Simulation summary

LaCu3Zn2 (0001) surface [#191] by DFT-r2SCAN -> surface energy 1.27 J/m2
CdAlAsSe [R3m], (11-20) surface by r2SCAN+rVV10 -> surface energy 0.66 J/m2
MoO2Cl2 [#9] by r2SCAN+D4 -> volume 21.2 Å³/atom
CsYBe4N4 [P4/nbm] by r2SCAN+rVV10 -> density 4.05 g/cm³, energy above competing phases 17 meV/atom, cohesive energy 5.23 eV/atom
PbIF [#129] by r2SCAN, averaged at 300 K -> mean hole mass 0.84 mₑ
BiTiO3Cl [#12] by DFT-HSE06 -> calculated band gap 3.78 eV
SnSe:Li (N_Li = 10^18.9 cm⁻³, T_growth = 450 °C, anion share = 1) by VASP (PBEsol with hybrid band edges) -> log10 of the holes per cm³ 19.04, log10 of the compensating charge per cm³ 14.34, log10 of the solubility per cm³ 19.62, supersaturation -0.194 eV
Ba2CdAs2 [#139] by DFT-r2SCAN -> density 4.65 g/cm³, energy above competing phases 118 meV/atom, cohesive energy 3.22 eV/atom
LaZnGa [#194] by DFT-PBEsol -> formation energy -0.52 eV/atom
B19 AuCd [Pmma], (001) surface by DFT-PBE -> work function 4.41 eV
AcCo [#63], ISPIN = 1 by DFT-PBE -> formation energy 0.02 eV/atom
Ba2TeI3 [#2] by DFT-HSE06 -> calculated band gap 2.52 eV
BaGaSiH [#156] by DFT-r2SCAN -> formation energy -0.53 eV/atom
PaAl4 [Cmmm] by DFT-r2SCAN -> formation energy -0.13 eV/atom
ErZrOs2 [#123] by DFT-PBEsol -> formation energy -0.34 eV/atom
CuAl2-type TiN2 (001) surface by DFT-PBE -> work function 4.41 eV